Calculated properties

HSE06 gives F on O's site in amorphous In-Ga-Zn oxide (In:Ga:Zn = 10:1:1) (mean over 3 sites with 4 In around the replaced O) (remark: a learned potential made the glass; not checked against measurements; the sites that gave a value needn't be typical) a ΔE for filling V_O with ½F₂ (q = 0 → +1, E_F = E_CBM, negative if favorable) of -4.65 eV.